## SiO2 on (1-100)-oriented GaN, Ga atom (bonded to 1 H at 1.54 Å and 3 N at 1.97 to 2.01 Å; bonded to the added H; 0.7 Å into the GaN from the interface) at an N vacancy with added 2 H (charge 0; spin moment 1 μB; 0.3 Å into the amorphous SiO2 from the interface) in a stack
PBEsol ΔSCF on HSE06 geometries results
remark: atoms' shifts narrowly missed their lab check; one small model of the interface; the mean of any spin-split line; atoms move off their sites; a lower structure may be missing
Ga 2p core-level shift relative to the same atom in the defect-free structure: -0.34 eV

## an extra Be atom in organosilicate glass (SiCOH) with two methyl groups to three Si, charge +2, mean over cells' lowest sites
r2SCAN meta-GGA results
remark: this method missed its lab check; the glass is a bond-switching model
separation of the beryllium atom from its closest neighbor: 1.64 Å

## otherwise H-covered 3C-SiC(001)-2×1, reaction SiH2(g) + CH3* → CH2(SiH3)* (insertion in a surface bond) at a surface Si atom, a neighbouring Si bears H, 1.52 nm² cell
r2SCAN+rVV10 results
ZPE contribution to the surface reaction barrier E_a, referenced to the adsorbed reactant: -0.05 eV

## wurtzite AlN, S_N–Zr_Al center, charge -1, spin 1/2, about C1 symmetry, nucleus: Zr with 4 N at 2.13 to 2.50 Å and 1 S at 2.42 Å, part of the defect and with the most spin
HSE06 hybrid DFT results
remark: hardly checked against measurements for such a metal; the ground state is unsure; much of the isotropic part may be the PAW potential's error; the isotropic part is numerically unsure by about 3 MHz; the orbital term is left out, and may be large; the isotropic part lacks core polarization
⁹¹Zr principal hyperfine coupling constant of smallest magnitude: 49.0 MHz
zirconium-91 principal hyperfine coupling (intermediate in magnitude): 52.8 MHz
⁹¹Zr principal hyperfine coupling constant of largest magnitude: 85.3 MHz

## single Mo adatom on Al(111) with Pd in a quarter of its top layer
transition-state theory on PBEsol with r2SCAN+rVV10's prefactor results
remark: not checked against measurements; the adatom is partly embedded, or the surface buckles under it; functionals disagree on its spin; the added element's arrangement is assumed; the prefactor is assumed, and may be tenfold off; only a scale, as the barrier is under 3 kT
rate per path of the adatom exchange mechanism with a surface-layer atom at 25 °C: 1.9e+12 s⁻¹
rate per path of the adatom exchange mechanism with a surface-layer atom at 100 °C: 2.3e+12 s⁻¹
rate per path of the adatom exchange mechanism with a surface-layer atom at 250 °C: 2.9e+12 s⁻¹
rate per path of the adatom exchange mechanism with a surface-layer atom at 400 °C: 3.3e+12 s⁻¹

## Mo3Al (Pm-3n), vacancy-mediated migration of Bi, on Mo's site, paired with a vacancy of Mo
r2SCAN meta-GGA results
QTAIM charge of Bi in the ground-state configuration: -0.44 e
Bi magnetic moment in the lowest-energy configuration: 0 μ_B
ground-state relaxation volume: 3.9 Å3
nearest bismuth-aluminum separation in the lowest-energy state: 2.77 Å
nearest bismuth-molybdenum separation in the lowest-energy state: 2.92 Å

## α-cristobalite SiO2(101) with 4.9 single silanols per nm², reaction O-SiH2(NEt2)* + O3 → O-SiH2(NEtCHMe-OOOH)* (oxidant's insertion; following O-H* + SiH2(NEt2)2 → O-SiH2(NEt2)* + HNEt2; the grafted Si is bonded to one O of the surface), 1.63 nm² cell
HSE06-D3(BJ)//r2SCAN+rVV10 results
remark: not checked against measurements; one determinant describes ozone poorly; other bonds change too
activation energy from an intermediate: 0.29 eV
transition state energy with respect to the isolated reactants: 0.08 eV
barrier for the reverse reaction: 2.26 eV

## zinc-blende ZnSe (F-43m), Li on Zn's site next to interstitial H, charge 0, C3v symmetry, atom: the defect's Li, with 1 H and 3 Se as neighbours
r2SCAN meta-GGA results
remark: the cell may be too small
Einstein frequency along the stiffest axis (all other atoms fixed): 445 cm^-1
second-highest vibrational wavenumber from the single-atom partial Hessian (all other atoms frozen): 444 cm^-1
ν̃_E (softest axis, all other atoms fixed): 148 cm^-1